First-principles data

At the DLPNO-CCSD(T)/CBS//B3LYP-D4 plus ωB97M-V/SMD solvation with no outer waters and a literature proton hydration energy level, the aqueous equilibrium [TeCl(OH)3(H2O)2] + Cl⁻ + H⁺ ⇌ [TeCl2(OH)2(H2O)] + 2 H2O (remark: not checked against measurements, and ωB97M-V/SMD's mean absolute error on binding constants is 8.1 log units) shows a log K_eq at 25 °C of 8.7.
According to transition-state theory on optB88-vdW//r²SCAN+rVV10, the reaction [C2F3O2]* + Mo(CO)6 → [C2F3O2]Mo(CO)5* + CO at a full inhibitor layer of CF3COOH (bound by CF3COOH + OH* → C2O2F3* + H2O; 3.4 per nm²) on amorphous SiO2 with 4.1 OH per nm² (1.45 nm² cell, gas at 10 Pa) (remark: not checked against measurements; an unconfirmed saddle; one patch of a glass that a learned potential made; the slab has a lower form; with estimated vibrations) has an Arrhenius activation energy of the reaction from the adsorbed state at 250 °C of 1.35 eV, a log10 of the forward rate constant from the adsorbed state (s⁻¹) at 250 °C of -0.3, a lg(k_rev/s⁻¹), T = 250 °C of 8.6 and a log10 of the reaction probability per impingement at T = 250 °C of -10.6.
According to r²SCAN-D4//ωB97X-D3(BJ), an intermediate of the gas-phase ligand exchange Ru(C2H5)Cp(CO)2 + AlCl3 → Ru(C2H5)Cl(CO)2 + AlCpCl2 (singlet, both breaking and forming bonds present) (remark: not checked against measurements) has a H_rel (298 K, separated reactants as zero) of -27.2 kJ mol⁻¹.
According to r2SCAN meta-GGA, an In atom (with a share of the trapped electrons; neighbours O at 2.12, 2.13, 2.15 and 2.35 Å; nearest metal Zn at 3.00 Å; 2.68 Å from the defect) at interstitial H (charge -1; as a hydroxyl; nearest metals In at 2.6 Å, In at 2.7 Å, In at 2.7 Å, In at 2.8 Å and In at 2.9 Å) in a-InGaZnO (In:Ga:Zn = 10:1:1) (remark: not checked against measurements; a learned potential made the glass; it may ionize in a larger cell; metals trap two of the electrons, and in HSE06 such forms are almost never as stable as charge +1; without the cell's charged background, about 0.2 eV higher per unit of positive charge; with the core hole its sign may differ) has an In 1s binding energy shift without final-state effects, relative to the In average in the defect-free film of 0.68 eV and a ΔE_B(In 1s, initial state) with respect to the same site in the defect-free cell of 0.57 eV.
At the LAK on r²SCAN geometries level, a Ga atom (with a share of the trapped electrons; neighbours O at 1.87, 1.89 and 1.96 Å; nearest metal In at 2.63 Å; 1.69 Å from the defect) at an O vacancy (charge 0; the missing O was bonded to 2 In and 1 Ga; nearest metals Ga at 1.7 Å, In at 1.9 Å, In at 2.7 Å, In at 3.5 Å and In at 3.6 Å) in amorphous InGaZnO₄ (remark: such values missed their lab check; a learned potential made the glass) shows a NQCC C_Q for Ga-71 of 19.6 MHz and an EFG asymmetry parameter η of 0.34.
According to r2SCAN meta-GGA, a dangling bond on an N atom bonded to two Si, near Si₃N₄/polar-GaN interfaces (2.7 Å into the amorphous Si3N4 from interface 1, the Ga face, (0001), of GaN against Si3N4, total charge 0, reaction: N-H + H′2 → N-H′ + HH′) (remark: one path at one site in one model; the bonds that change differ from those named; not checked against measurements) has a ΔE_IS relative to a lone neutral passivated DB and H₂ gas of 1.91 eV and a product-state energy referenced to the isolated neutral passivated defect and gaseous H₂ of 0.82 eV.
According to RPBE, H at the Σ5 (310)[001] symmetric tilt grain boundary in fcc Ir (1.07 solute atoms per nm²) (remark: the same calculation in r2SCAN missed its lab check) has a segregation energy at the most favorable segregation site, referenced to the lowest-energy bulk Ir site (negative means segregation is favorable) of -0.73 eV.
At the r2SCAN meta-GGA level, a Si dangling bond (backed by three Si, a model of the Pb1 centre) with added NH2 near the interface of Si4O5N2 on Si(001) (1.1 Å into the Si from interface 2) (remark: one site in one model; shallow levels aren't counted; a lower structure may be missing) shows a most stable charge state over the full Si bandgap of 0.00 e.
At the r²SCAN+rVV10 level, the reaction Si-N + HF → Si-F + H-N of one molecule with one Si-N bond in non-crystalline SiBCN with 8 atom % H (represented by Si₂₈B₂₄N₅₄C₈H₁₀) (at one 1.74 Å bond picked as typical, with the attacked Si bonded to 4 N, and the leaving N to 1 B and 2 Si at angles of 116° and 121° to the bond, with the molecule beside it, before it reacts) (remark: the glass is a bond-switching model; other bonds change too) shows a Bader atomic charge Q of the attacked silicon centre of 3.11 e, a Bader charge on the leaving N atom of -2.29 e, a Bader charge on the F atom of the molecule of -0.80 e and a q_Bader(transferred H) of 0.70 e.
At the DFT (PBEsol) level, anatase-type TiO₂ with Ti-site co-doping by 1 Be and 2 Sb per 8 formula units (relaxed to zero stress, lowest-energy configuration sampled, SG P1, axes as in ideal anatase, a ≤ b) (remark: not checked against measurements) shows a lattice constant a of 3.818 Å, a b-axis lattice constant of 3.818 Å, a lattice constant c of 9.714 Å, a cell volume divided by the number of formula units of 35.40 Å^3 and a maximum deviation of the cell angles from 90° of 1.0 °.
At the r²SCAN+rVV10 level, one Sr atom on free-standing graphene with a four-atom hole (one C and its three neighbours) whose 6 rim atoms each carry one H (where it lands) (remark: this method missed its lab check) shows an atom-to-midplane distance of the sheet of 1.27 Å.
At the DFT (PBEsol) level, a single W adatom on uncoated TiC(100) (no reaction with the surface) (remark: the same calculation in r2SCAN+rVV10 missed its lab check) shows a −E_ads, relative to the free atom (positive for stable adsorption) of 5.91 eV.
At the r²SCAN+rVV10 level, polar orthorhombic (Pca21) ZrO₂ with Co on 6.25% of the cation sites and compensating vacancies on 3.12% of the O sites (stress-free cell, one SQS of composition Zr₃₀Co₂O₆₂, uniform +P to -P reversal, polar ↔ spacer layers) (remark: this method missed its lab check; real films switch at far lower fields) shows an ideal coercive field from the steepest point of the switching energy profile, forward of 9.2 MV/cm and an intrinsic switching field from the maximum slope of the energy path, backward of 3.9 MV/cm.
At the rev-vdW-DF2 level, the formation of EtCp_ads and H_ads from EtCpH_ads on the Ru(101̄5) slab (EtCpH: 1-ethylcyclopentadiene) shows a C-H separation at the saddle point for the dissociating bond of 1.47 Å, a magnitude of the imaginary frequency at the transition state in the rigid-slab approximation of 849 cm⁻¹, a total net Bader charge of the adsorbed species in the TS geometry of -0.28 e and a ΔE_ZPE‡ for the forward reaction of -0.13 eV.
According to r2SCAN meta-GGA, an O atom (bonded to 3 Ga; 3.08 Å from the defect) at interstitial H (charge +1; as a hydroxyl; nearest metals Ga at 2.5 Å, Ga at 2.6 Å, In at 2.7 Å, Ga at 2.7 Å and In at 2.9 Å) in amorphous In-Ga mixed oxide with a molar In-to-Ga ratio of 1:2 (remark: such values missed their lab check; a learned potential made the glass; includes a lasting rearrangement of the glass) has a ¹⁷O quadrupole coupling C_Q (eQV_zz/h) of 7.04 MHz and an EFG asymmetry parameter η of 0.35.
At the ωB97M-V//ωB97X-D3(BJ) level, the gas-phase fragmentation of SnFI₂⁺ to I⁺ and neutral SnFI (remark: not checked against measurements) shows an energy change on dissociation at 0 K of 2.86 eV.